Calculated properties

compound; space group; functional; remark; formation energy referenced to the Pm phases of In₃GaTeS₃ and In₃GaTeSe₃ [meV/atom]
ordered In₀.₇₅Ga₀.₂₅Te₀.₂₅Se₀.₂₅S₀.₅; Pm, no. 6; DFT-HSE06; doubtful: it includes the strain energy of another functional's geometry; -5.660